Calculated properties

LaB3O6 in C2/c, arsenic substituting for oxygen (AsO) (site 1 of 3), substituted fraction x = 1/36 by GGA-PBEsol (remark: doubtful) -> theoretical widest gap near the Fermi level 2.051 eV
Cs2VF4(100) surface in I4/mmm, t_film = 10.6 Å by r²SCAN (remark: not the ground state) -> electron affinity 0.5 eV
Ru4Ta3NbC6 in P1 by PET-OMat-S (machine-learned potential) -> shear modulus (Hill average) 106.1 GPa, Young's modulus (Hill average) 267.8 GPa, highest zone-centre vibration of the computed cell 714.2 cm⁻¹, energy of mixing from Ru2Ta2C3 and Ru2Nb2C3 in the C2/m structure -0.039 meV/atom, Poisson's ratio (Hill average) 0.262, longitudinal speed of sound in a polycrystal 5.483 km/s
YAuSi in P6_3/mmc, neutral gold on the silicon site (AuSi), vs. pure elements, 24 atoms/cell by HSE (remark: doubtful: it includes the strain energy of another functional's geometry) -> defect formation energy 1.0 eV